Computed values

InGa3Al2Sb6 (space group C2, no. 5) by r²SCAN → unit-cell parameter a 6.217 Å, b 18.67 Å, cell parameter along the c axis 6.211 Å